DFT results

Ti2Ni3Al [P4/mmm] / r²SCAN / bulk elastic modulus: 170 GPa
NbMoGe4 [C2/m] / r²SCAN+SOC / formation energy per atom: -0.17 eV per atom